| compound | symmetry | system | experiment | method | calculated E<sub>g</sub> (direct) [eV] |
|---|---|---|---|---|---|
| ordered ZnSe<sub>0.5</sub>Te<sub>0.5</sub> | Cm, monoclinic | (010) slab, 10.4-Å-thick slab | bulk ZnSe0.5Te0.5 (alloy, F-43m): band gap = 2.3 eV | LDA | 1.589 |
| In<sub>2</sub>Te<sub>5</sub> | C2/m, monoclinic | 2D sheet, 3 monolayers | - | HISS | 1.980 |